Computed values

monoclinic hafnia, C_{O}–In_{Hf} complex, charge 0, spin 1/2, on the O site with 3 Hf at a mean 2.08 Å, about C1 symmetry, nucleus: O with 4 Hf at 2.12 to 2.26 Å, 2.64 Å from the atom with the most spin / HSE06 / isotropic ¹⁷O hyperfine coupling a: -11.4 MHz / axial ¹⁷O hyperfine coupling b (A∥ = a + 2b): -3.11 MHz / quadrupole coupling eQVzz/h of ¹⁷O: -0.86 MHz / field-gradient asymmetry η: 0.46 / net spin on the atom (in its Voronoi cell): 0.022 electrons / net s spin on the atom (in its PAW sphere): 0.001 electrons
corundum (aluminum oxide), Be_{Al}, charge +1, spin 1, about C1 symmetry, nucleus: O with 4 Al at 1.87 to 2.03 Å, 2.48 Å from the atom with the most spin / HSE06 / isotropic ¹⁷O hyperfine coupling a: -8.77 MHz / axial ¹⁷O hyperfine coupling b (A∥ = a + 2b): -10.6 MHz / quadrupole coupling eQVzz/h of ¹⁷O: -0.95 MHz / field-gradient asymmetry η: 0.84 / net spin on the atom (in its Voronoi cell): 0.120 electrons / net s spin on the atom (in its PAW sphere): 0.003 electrons
monoclinic ZrO2 (space group P21/c), Pt on Zr's site, charge +1, spin 1/2, about C1 symmetry, nucleus: O with 1 Pt at 1.96 Å and 2 Zr at 2.06 to 2.18 Å, 2.71 Å from the atom with the most spin / DD-PBE0 on HSE06 geometries / isotropic ¹⁷O hyperfine coupling a: -2.51 MHz / axial ¹⁷O hyperfine coupling b (A∥ = a + 2b): -4.43 MHz / quadrupole coupling eQVzz/h of ¹⁷O: -7.79 MHz / net spin on the atom (in its Voronoi cell): 0.024 electrons
ordered Hf0.5Zr0.5O2 (space group No. 7), N_{O}–Ta_{Hf} complex, polar orthorhombic phase, Hf and Zr in alternate (001) planes, charge +1, spin 1/2, on the O site with 2 Hf and 1 Zr at a mean 2.11 Å, about C1 symmetry, nucleus: O with 2 Hf at 2.03 to 2.16 Å and 1 Zr at 2.15 Å, 2.68 Å from the atom with the most spin / r2SCAN on HSE06 geometries (remark: this charge is never the stable one; in a test radical the isotropic part was over 25% off the all-electron value) / isotropic ¹⁷O hyperfine coupling a: -14.2 MHz / axial ¹⁷O hyperfine coupling b (A∥ = a + 2b): -7.31 MHz